## freestanding ZrO2 membrane with (-111) faces and 6 cation layers, derived from the monoclinic P21/c polymorph, lanthanum doping in the outermost cation plane, 2 La in place of Zr plus 1 O vacancy per 44 Å², bare surfaces
one-shot HSE06 on r2SCAN+rVV10 orbitals and geometries results
remark: the same calculation in r2SCAN+rVV10 missed its lab check
La segregation energy with respect to the middle of the slab (negative values favour segregation): -1.468 eV per La

## slab model of the orthorhombic Pca21 Hf0.5Zr0.5O2 (001) surface (free-standing, 6 cation layers), polar axis c, Hf and Zr in alternate planes, 1×2 cell, with 2 × (OH⁻ added on the positive face and H⁺ added on the negative face), doped with 2 La for Hf and 1 O vacancy per 53 Å² cell, dopants in the outermost cation layer at the polarization's negative face
r2SCAN+rVV10 results
remark: this method missed its lab check; the doped film is only metastable with the dopants in the middle
La segregation energy with respect to the middle of the slab (negative values favour segregation): -1.200 eV per La

## slab model of the orthorhombic Pca21 HfO2 (001) surface (free-standing, 6 cation layers), polar axis [001], 1×2 slab with 2 OH⁻ added to the positively poled face and 2 H⁺ to the negatively poled face, 2 Hf replaced by La and 1 O removed per 52 Å² cell, La in the outermost cation layer of the negatively poled face
LDA on r2SCAN+rVV10 geometries results
remark: the same calculation in r2SCAN+rVV10 missed its lab check; includes a lasting rearrangement of the host; the doped film is only metastable with the dopants in the middle
La segregation energy with respect to the middle of the slab (negative values favour segregation): -0.894 eV per La